First-principles data

HSE06 run on W3Hf [P4/mmm] (remark: without LO-TO splitting) finished: maximum zone-center phonon frequency (no LO-TO splitting) = 213 cm⁻¹
r2SCAN run on Na3HF2 [P-3m1] (remark: without LO-TO splitting) finished: maximum zone-center phonon frequency (no LO-TO splitting) = 910 cm⁻¹
PET-OMat-S (machine-learned potential) run on Mo2V3 [R-3m], at 12 GPa (remark: without LO-TO splitting) finished: maximum zone-center phonon frequency (no LO-TO splitting) = 289 cm⁻¹
HSE06 run on GaHf2N [P6_3/mmc] (remark: without LO-TO splitting) finished: maximum zone-center phonon frequency (no LO-TO splitting) = 544 cm⁻¹
PET-OMAD-S (machine-learned potential) run on Ga2In4P3As3 [P3m1] (remark: without LO-TO splitting) finished: maximum zone-center phonon frequency (no LO-TO splitting) = 350 cm⁻¹
PBEsol run on AuAgY2Ca2Te6 [Amm2], +2% biaxial strain in the (001) plane, other dimensions held (remark: without LO-TO splitting) finished: maximum zone-center phonon frequency (no LO-TO splitting) = 172 cm⁻¹
HISS run on V3As [Pm-3n], on the lattice of V3P (remark: without LO-TO splitting) finished: maximum zone-center phonon frequency (no LO-TO splitting) = 354 cm⁻¹
MACE-MPA-0 (machine-learned potential) run on BaCuIn3 [I-4m2] (remark: without LO-TO splitting) finished: maximum zone-center phonon frequency (no LO-TO splitting) = 151 cm⁻¹